Computed values

We ran HSE06 on manganese incorporated on the platinum sublattice (MnPt) in pyrite PtN₂ (x_Mn = 12.5%) and found that its a-axis lattice constant is 4.773 Å, its ⟨dNN⟩ (dopant site, 6-fold coordination) is 2.045 Å and its atomic volume change ΔΩ/Ω0 is -0.618 %.

When Cu₂Pb₃SrO₆ [C2] is calculated with r2SCAN, the density is 8.645 g/cm³, the average nearest-neighbour interatomic distance is 2.154 Å, the a-axis lattice constant is 5.287 Å, the lattice parameter b is 12.89 Å, the c-axis length is 5.285 Å and the lattice angle β of the conventional cell is 96.21 degrees.

When Co₄MoNb [P3̄m1] is calculated with SevenNet-0 (machine-learned potential) (remark: without LO-TO splitting), the top zone-centre optical mode is 333 cm-1.

We ran r²SCAN+D3(BJ)+SOC on selenium incorporated on the sulfur sublattice (SeS) (site 3 of 6) in Sn₂S₃Te [P3m1] (1 of 18 replaced) (remark: doubtful: it includes the strain energy of another functional's geometry) and found that its energy of substitution is 0.2 eV.

We ran PBEsol on a (112̄0)-oriented surface of AgAu₂RhMg₄ [R3̄m] (thickness t = 4.5 Å) and found that its calculated Eg is 0.0 eV.

We ran HSE06 on CaF₂ [P4₂/mnm] and found that its a-axis lattice constant is 5.198 Å, its c-axis length is 3.567 Å, its density is 2.691 g/cm³, its average nearest-neighbour interatomic distance is 2.260 Å and its avg. distance from Ca to its 6 NNs is 2.271 Å. In experiments on CaF2 (Fm-3m), the density is 3.18 g/cm³ (natural).

We ran MACE-MPA-0 (machine-learned potential) on HfTi3Au4 [Fmm2] and found that its G_Hill is 33.26 GPa, its VRH Young's modulus is 91.93 GPa, its highest zone-center phonon frequency of the computed cell is 182.0 cm-1, its enthalpy of mixing ΔH_mix from the Pmma end members TiAu and HfAu is 8.704 meV/atom, its polycrystalline Poisson's ratio ν (Hill average) is 0.382 and its speed of sound (longitudinal, polycrystalline) is 3.662 km s⁻¹.

When germanium incorporated on the indium sublattice (GeIn) (site 1 of 3) in In₂Pt₃ [P6₃/mmc] (1 of 16 replaced) is calculated with PBEsol, the energy of substitution is 0.3 eV.